Simulation summary

Formula & Space group & Case & Method & Remark & Result \\
\hline
the gas-phase dissociative ionization e⁻ + AlMe2(CH2SiMe3) → AlMe(CH2SiMe3)⁺ (rearranged) + CH3 + 2 e⁻ & - & - & ωB97M-V//ωB97X-D3(BJ) & not checked against measurements & thermochemical threshold energy at 0 K 9.16 eV \\
BaCuN & C2/c & r2SCAN structure, axes b < c < a & r²SCAN & its Fermi surface is small, so slight doping could change this greatly; it has a gap, or nearly one, in some functional, so may be no metal & mean Fermi velocity 2.24 ×10⁵ m/s \\
bare (0001) face of Ru & - & one impact of a neutral 5 eV F atom, incident along the normal, aimed at a point 0.1 Å from the highest Ru atom, on a line that passes 0.10 Å from Ru at the top and 1.48 Å from Ru 2.0 Å below the top, slab at 0 K, at the moment of the greatest force on the projectile & r2SCAN molecular dynamics & one trajectory, not a mean & force on the projectile 45.0 eV/Å; distance from the projectile to the nearest Ru atom 1.39 Å; depth of the projectile (below the host's highest atom, negative above it) -1.37 Å \\
gaseous TaCl3Br2⁻ & - & doublet, anion of: dibromotrichlorotantalum & ωB97X-D3(BJ) & - & largest Br-Ta-Cl angle 180 degrees; smallest Cl-Ta-Cl angle 90 degrees; largest Cl-Ta-Cl angle 127 degrees \\
aqueous cleavage of the Si-O bond of Si(OH)-O at a corner of the cage Si4O6, whose other corners bear H (a cluster model of SiO2) by HF2⁻ & - & 3 further explicit waters, etchant at 1 mol/L, associative path & ωB97M-V/SMD//B3LYP-D4 & this method missed its lab check; the change with temperature is unreliable & Gibbs energy barrier at 80 °C (largest rise from the reactants or any minimum reached first) 39.1 kJ/mol; log10 of the Eyring rate per bond in s⁻¹ (80 °C, 1 mol/L of etchant) 7.1 \\
clean amorphous InGaZnO₄ surface & - & reaction AlMe3 → AlMe2* + Me* (dissociative adsorption), 1.16 nm² cell & r2SCAN+rVV10 & one patch of a glass that a learned potential made & length of the new Al-O bond in the product 1.88 Å; length of the new C-Zn bond in the product 1.97 Å \\
Co(CO)₃(NO) on a Si(100)-(2×1) slab whose dimers each hold one OH and one H, with all OH on the same side of the row & - & coverage 0.85 per nm², intact & r2SCAN+rVV10 & at best metastable, as a reacted form is lower in r2SCAN+rVV10 & deformation energy of the surface 0.05 eV; deformation energy of the adsorbate 0.00 eV; interaction energy of the deformed adsorbate and surface -0.45 eV; nonlocal dispersion term of the adsorption energy -0.25 eV \\
3-layer stack of H-MoTe2 in AbA BcB CbC stacking & - & sites lettered from the bottom, anions in capitals & rev-vdW-DF2 with spin-orbit coupling & not checked against measurements & valence band maximum relative to the vacuum above (at K) -4.960 eV; share of the valence band maximum on layer 1 from the bottom 0.00 %; share of the valence band maximum on layer 2 from the bottom 8 %; share of the valence band maximum on layer 3 from the bottom 92 %; conduction band minimum relative to the vacuum above (at 0.60 of the way from Γ to K) -4.124 eV; share of the conduction band minimum on layer 1 from the bottom 31 % \\